Simulation summary

MnS₂ in R3̄m by r2SCAN+rVV10 (remark: doubtful: it includes the strain energy of another functional's geometry) -> enthalpy of formation -0.8 eV atom⁻¹; vs observed: MnS2 (hauserite, Pa-3): formation enthalpy -223.8 kJ/mol (298.15 K)
Ba3Sc2HfO9 in P-3m1, -0.5% biaxial strain in the (0001) plane by MVS -> density of states within about 0.4 eV of the Fermi energy 0.792 states/eV per atom
PdPt₂Al in P4/mmm by SevenNet-0 (machine-learned potential) -> elastic constant C44 59.47 GPa, ν (Hill average) 0.383, longitudinal wave speed c_L in a polycrystal 4.183 km/s, transverse elastic wave velocity in the polycrystal 1.823 km/s, Debye temperature from elastic constants 248.1 K
Ag2LiSbTe4 in I-42m by PET-OMAD-S+D3(BJ) (machine-learned potential) -> bulk modulus K 37 GPa
CdMnOS in Pmmn, parallel spins by DFT (PBEsol) -> density of states within about 0.4 eV of the Fermi energy 0.336 states/eV per atom, near-E_F spin polarization 17.58 %, maximum local spin moment 3.873 μB
KMgPO₄ in P2₁/c by DSH -> calculated electronic band gap 9.4 eV
Al₂NP in Cm by DFT (PBEsol) -> calculated lowest direct band-gap energy E_dir 0.590 eV
C6H5I2N in P212121 by r2SCAN+D3(BJ) -> hole conductivity effective mass (directional harmonic mean) 3.971 m0